HSE06 on r2SCAN geometries gives an O atom (bonded to 1 In, 1 Ga and 1 Zn; to 1 In, 1 Ga and 2 Zn without the defect; 3.40 Å from the defect) at interstitial H (charge -1; as a hydroxyl; nearest metals Zn at 2.2 Å, Zn at 2.4 Å, In at 2.5 Å, Zn at 2.7 Å and In at 2.7 Å) in amorphous In-Ga-Zn oxide (In:Ga:Zn = 5:1:6) (remark: such values missed their lab check; a learned potential made the glass; it may ionize in a larger cell; metals trap two of the electrons, and in HSE06 such forms are almost never as stable as charge +1) a C_Q(¹⁷O) of 5.30 MHz.

HSE06 on r2SCAN geometries predicts that an O atom (bonded to 2 Ga and 1 Zn; 1.81 Å from the defect) at an O vacancy with one H 4.1 Å away (charge -1; as H on metal; the missing O was bonded to 2 Ga and 1 Zn; the metals nearest to the vacant site are Zn at 1.3 Å, Ga at 1.4 Å, Ga at 2.5 Å, Ga at 3.3 Å and Ga at 3.7 Å) in amorphous Ga-Zn oxide (Ga:Zn = 2:1) (remark: such values missed their lab check; a learned potential made the glass; metals trap two of the electrons; includes a lasting rearrangement of the glass) has a C_Q(¹⁷O) of 5.17 MHz.

LAK on r2SCAN geometries predicts that an O atom (bonded to 3 In and 1 Zn; 3.21 Å from the defect) at an O vacancy (charge +2; the missing O was bonded to 3 In and 1 Zn; nearest metals In at 2.3 Å, In at 2.5 Å, In at 2.6 Å, In at 2.8 Å and Zn at 2.9 Å) in a-In-Zn-O (cation ratio In:Zn = 2:1) (remark: such values missed their lab check; a learned potential made the glass; includes a lasting rearrangement of the glass; the sign means little, as η is near 1) has a C_Q(¹⁷O) of -2.82 MHz.

HSE06 on r2SCAN geometries predicts that an O atom (bonded to 2 In, 1 Ga and 1 Zn; 3.01 Å from the defect) at an O vacancy (charge 0; the missing O was bonded to 2 In and 2 Ga; nearest metals Ga at 1.6 Å, In at 1.8 Å, In at 2.5 Å, Ga at 2.8 Å and Zn at 2.9 Å) in amorphous 2:3:1 indium-gallium-zinc oxide (remark: such values missed their lab check; a learned potential made the glass; the sign means little, as η is near 1) has a C_Q(¹⁷O) of -2.40 MHz.

LAK on r2SCAN geometries gives an O atom (bonded to 3 Ga; 3.04 Å from the defect) at an O vacancy (charge +2; the missing O was bonded to 4 Ga; nearest metals Ga at 2.1 Å, Ga at 2.3 Å, Ga at 2.4 Å, Ga at 2.7 Å and Ga at 3.1 Å) in a-In-Ga-O (cation ratio In:Ga = 1:5) (remark: such values missed their lab check; a learned potential made the glass; includes a lasting rearrangement of the glass) a C_Q(¹⁷O) of 5.17 MHz.

LAK on r2SCAN geometries predicts that an O atom (bonded to 2 Ga and 1 Zn; 3.54 Å from the defect) at an O vacancy with one H 3.9 Å away (charge -1; as H on metal; the missing O was bonded to 3 Ga; the metals nearest to the vacant site are Ga at 1.3 Å, Ga at 1.5 Å, Zn at 1.8 Å, Zn at 3.2 Å and Zn at 3.3 Å) in amorphous Ga-Zn oxide (Ga:Zn = 1:1) (remark: such values missed their lab check; a learned potential made the glass; metals trap two of the electrons) has a C_Q(¹⁷O) of 5.24 MHz.

DFT (r2SCAN) gives an O atom (bonded to 2 In, 1 Ga and 1 Zn; 3.54 Å from the defect) at an O vacancy (charge 0; the missing O was bonded to 2 In, 1 Ga and 1 Zn; nearest metals In at 1.7 Å, Ga at 1.8 Å, Zn at 2.2 Å, In at 2.4 Å and In at 3.4 Å) in amorphous In-Ga-Zn oxide (In:Ga:Zn = 3:2:1) (remark: such values missed their lab check; a learned potential made the glass) a C_Q(¹⁷O) of 2.67 MHz and a η (EFG) of 0.18.

HSE06 on r2SCAN geometries gives an O atom (bonded to 1 In and 2 Ga; 2.99 Å from the defect) at an O vacancy (charge +2; the missing O was bonded to 2 In and 2 Ga; nearest metals In at 2.1 Å, Ga at 2.2 Å, In at 2.2 Å, Ga at 2.5 Å and Ga at 3.7 Å) in amorphous In-Ga oxide (In:Ga = 2:1) (remark: such values missed their lab check; a learned potential made the glass) a C_Q(¹⁷O) of 4.05 MHz.